Within HISS, an atomically thin sheet of ordered MoSSe₀.₅Te₀.₅ (remark: doubtful) is found to have a valence band maximum below the vacuum level of 5.62 eV.
Within DFT-HSE06, Mo substituting for Nb in KNbO3 (Amm2) (1 in 6) is found to have a calculated largest spacing between adjacent energy levels near the Fermi level of 2.438 eV and a calculated electronic gap between occupied and empty levels of 0.000 eV.
Within DFT (LDA), La2Co4SiGeN2 (Amm2) is found to have a net magnetization of 0.19 μB/atom.
The (010) surface plane of TaIr₅ intermetallic (No. 65) (11.6 Å thin film) was studied in HSE03, where its calculated energy band gap equals 0.00 eV.
Within TASK, the neutral V_Al defect in Al3 Ir1 Ni1 Rh1 Zr3 (No. 143) (27-atom simulation cell) is found to have a near-Fermi-level density of states (DOS, window half-width ≈ 0.4 eV) of 0.496 states/eV per atom.
Ge1 S4 Sb2 (No. 160) was studied in PBEsol0, where its calculated largest spacing between adjacent energy levels near the Fermi level equals 0.737 eV and its calculated electronic gap between occupied and empty levels equals 0.737 eV.
The (100) surface of MgZnSe2 (Pna21) (10.6 Å film) was studied in GAM, where its valence band maximum below the vacuum level equals 5.86 eV.
The As_P defect (site 5 of 8) in ordered In₀.₈₇₅Ga₀.₁₂₅P (No. 8) (1/16 substitution) was studied in DFT-HSE06, where its calculated largest spacing between adjacent energy levels near the Fermi level equals 1.356 eV and its calculated electronic gap between occupied and empty levels equals 1.356 eV.
Within DFT-r2SCAN, NiSO4 (Cmcm) (remark: not the ground state) is found to have a maximum site-projected spin moment of 1.731 Bohr magnetons. As measured, it has an ordered moment of 2.1 μB (orthorhombic, for Ni, 4.2 K).
Within DFT-r2SCAN, the (001) surface plane of NbIr intermetallic (No. 51) (14.5 Å thin film) is found to have a surface energy γ of 2.48 J m-2.
Within DFT-HSE06, the (101) surface plane of Al2 Se4 Te1 (No. 87) (9.7 Å thin film) is found to have a calculated minimum direct band gap of 2.499 eV.
Within rVV10, Ge1 Sn1 Te3 (No. 162) is found to have a V/N of 33.0 Å³ per atom.
The (11-20) surface plane of C1 K1 N1 O1 (No. 160) (12.5 Å thin film) was studied in DFT-HSE06, where its ⟨d_NN⟩ equals 1.582 Å, its distance between the top and bottom atomic planes of the slab equals 10.43 Å and its shortest interatomic distance equals 1.180 Å.
Mn₂Fe₂Ni₃ intermetallic (No. 44) was studied in MACE-MPA-0 (machine-learned potential), where its V/N equals 11.2 Å³ per atom.
Within DFT-PBEsol, MgZrPd₂ intermetallic (No. 225) is found to have a near-Fermi-level density of states (DOS, window half-width ≈ 0.2 eV) of 0.648 states/eV per atom and a mean magnitude of the group velocity on the Fermi surface of 5.095 10⁵ m/s.
Ge2 Pd3 Si1 Ti3 (No. 189) was studied in DFT-HSE06, where its near-Fermi-level density of states (DOS, window half-width ≈ 0.2 eV) equals 0.201 states/eV per atom.
Within HSE06+D3, an atomically thin sheet of strontium bismuth oxide (SrBi₂O₄) (No. 166) (1L nanosheet) is found to have an energy of cleavage of 0.20 J m-2.
Within DFT-HSE06, Au₅Cu₃Sn₈ intermetallic (No. 156) is found to have a near-Fermi-level density of states (DOS, window half-width ≈ 0.4 eV) of 0.293 states/eV per atom.
BaCu₂Ga₅ intermetallic (No. 71) was studied in DFT-PBEsol, where its near-Fermi-level density of states (DOS, window half-width ≈ 0.2 eV) equals 0.333 states/eV per atom, its Hill shear modulus equals 39.64 GPa, its Young's modulus (Voigt–Reuss–Hill average) equals 99.85 GPa, its Hill-averaged Poisson ratio equals 0.259, its polycrystalline P-wave velocity equals 4.184 km/s and its v_t (polycrystal) equals 2.385 km/s.
The Mo_Al defect in titanium aluminum nitride (Ti₂AlN) (No. 194) (1/8 substitution) was studied in MACE-MPA-0 (machine-learned potential), where its substitution energy equals 0.91 eV.
In2Ir2O7 (Fd-3m) was studied in DFT-r2SCAN, where its V/N equals 11.4 Å³ per atom.
The As_Si defect in AlB2-type yttrium disilicide (1/24 substitution) was studied in rMS-RPBEl, where its near-Fermi-level density of states (DOS, window half-width ≈ 0.4 eV) equals 0.499 states/eV per atom.
calcium zinc oxide (Ca₅ZnO₆) (No. 12) was studied in r²SCAN+D3(BJ), where its V/N equals 12.9 Å³ per atom.
Within DFT-PBEsol, the neutral V_Nb defect (site 3 of 3) in Ta₂Nb₅ intermetallic (No. 139) (35-atom simulation cell) is found to have a near-Fermi-level density of states (DOS, window half-width ≈ 0.4 eV) of 1.333 states/eV per atom.